First-principles data

hexagonal PtSTe (P6̄m2) was studied in PBE+D3(BJ), where its V/N equals 20.5 Å³/atom.
Within PET-OMAD-S (machine-learned potential), orthorhombic IrPdGe₂ (Pmc2₁) is found to have a ΔE_f of -0.44 eV/atom.
Within PBE+D3(BJ), trigonal WMoS₃Se (P3m1) (at 1 GPa) (remark: without LO-TO splitting) is found to have a highest phonon wavenumber at q = 0 (without LO–TO splitting) of 446 1/cm.
Within r2SCAN+D3(BJ), tetragonal SrSbSe₂F (P4/nmm) (-2.4% biaxial strain in the (001) plane) is found to have a V/N of 23.2 Å³/atom.